DFT results

Formula	Symmetry	Case	Method	Result
GaCsSb4	Pnma	gap: G0W0, wavelength: 589, thickness: 30	G0W0 from r²SCAN	computed G₀W₀ quasiparticle gap to which the spectrum is aligned 1.03 eV; computed G₀W₀ gap 1.03 eV
Hf3TiN4	R-3m	spin-orbit: if heavy	Eliashberg theory (on r²SCAN's linear response, with PBEsol's spin-orbit correction)	superconducting transition temperature from isotropic Eliashberg theory 11.9 K; anisotropic Eliashberg Tc (r2SCAN, with any spin-orbit correction) 12.3 K; electron-phonon coupling constant λ 0.86; logarithmic average phonon frequency ω_log in r2SCAN, including any spin-orbit correction 24.8 meV; r2SCAN electronic specific heat coefficient γ, including any spin-orbit correction 11.29 mJ/(mol K²); r2SCAN London penetration depth λL in the clean limit, including any SOC correction 39 nm
barium cuprate	Cmcm	-	Boltzmann equation in r²SCAN+U	off-diagonal share of the phonon thermal conductivity at room temperature in an r2SCAN+U BTE calculation 3.37 %; average phonon linewidth-to-frequency ratio at room temperature from the Boltzmann transport equation with r2SCAN+U 2.46 %
AgLuBaTe3	Cmcm	-	DFT-r2SCAN	ρ 6.93 g cm⁻³; formation energy with respect to competing phases -11 meV per atom; E_coh 4.10 eV/atom